DD-PBE0 on HSE06 geometries gives the Fe<sub>Ga</sub>-P<sub>N</sub> complex in wurtzite gallium(III) nitride (P6<sub>3</sub>mc, no. 186) (charge 0, spin 5/2, about C3v symmetry, nucleus: Ga with 4 N at 1.94 to 1.96 Å, 3.22 Å from the atom with the most spin, mean of 6 alike) (remark: the isotropic part lacks core polarization) an A<sub>iso</sub>(⁶⁹Ga) of 8.20 MHz and a ⁶⁹Ga anisotropic hyperfine parameter b (A∥ = a + 2b) of 1.02 MHz.
DFT-HSE06 gives the Ga<sub>Zr</sub>-Ga<sub>Zr</sub> complex in baddeleyite (zirconium oxide) (charge -1, spin 1/2, about C1 symmetry, nucleus: Ga with 6 O at 1.93 to 2.07 Å, part of the defect, 1.98 Å from the atom with the most spin) (remark: this charge is never the stable one; the isotropic part lacks core polarization) an A<sub>iso</sub>(⁶⁹Ga) of -72.4 MHz and a ⁶⁹Ga anisotropic hyperfine parameter b (A∥ = a + 2b) of -0.74 MHz.
r2SCAN on HSE06 geometries gives Mg on Ga's site next to interstitial H in zinc-blende GaAs (F-43m) (charge -1, spin 1/2, about Cs symmetry, nucleus: Ga with 4 As at 2.46 to 2.57 Å, 4.21 Å from the atom with the most spin) (remark: this charge is never the stable one; not fully relaxed; the isotropic part lacks core polarization; in a test radical the isotropic part was over 25% off the all-electron value) an A<sub>iso</sub>(⁶⁹Ga) of 1325 MHz and a ⁶⁹Ga anisotropic hyperfine parameter b (A∥ = a + 2b) of 42.3 MHz.
DFT-HSE06 gives the Li<sub>Ga</sub>-Zn<sub>Ga</sub> complex in monoclinic gallia (charge 0, spin 1/2, on the Ga site with 4 O at a mean 1.84 Å and the Ga site with 4 O at a mean 1.84 Å, about C1 symmetry, nucleus: Ga with 6 O at 1.96 to 2.09 Å, 3.28 Å from the atom with the most spin) (remark: the isotropic part lacks core polarization) an A<sub>iso</sub>(⁶⁹Ga) of -30.2 MHz and a ⁶⁹Ga anisotropic hyperfine parameter b (A∥ = a + 2b) of -0.29 MHz.
PBEsol on HSE06 geometries gives the point defect Si<sub>P</sub> in zinc-blende gallium(III) phosphide (charge 0, spin 1/2, about Cs symmetry, nucleus: Ga with 3 P at 2.34 to 2.36 Å and 1 Si at 2.45 Å, 2.45 Å from the atom with the most spin) (remark: probably depends on the cell's size; sensitive to the k-mesh; the isotropic part lacks core polarization) an A<sub>iso</sub>(⁶⁹Ga) of 41.8 MHz and a ⁶⁹Ga anisotropic hyperfine parameter b (A∥ = a + 2b) of 21.5 MHz.
r2SCAN on HSE06 geometries gives Ga on Si's site next to O on C's site in 4H-SiC (P63mc) (4H polytype, charge 0, spin 1/2, on the hexagonal site of Si and the quasi-cubic site of C, about C1 symmetry, nucleus: Ga with 3 C at 1.96 Å and 1 O at 2.15 Å, part of the defect, 3.37 Å from the atom with the most spin) (remark: the isotropic part lacks core polarization; in a test radical the isotropic part was over 25% off the all-electron value) an A<sub>iso</sub>(⁶⁹Ga) of 38.8 MHz and a ⁶⁹Ga anisotropic hyperfine parameter b (A∥ = a + 2b) of 9.24 MHz.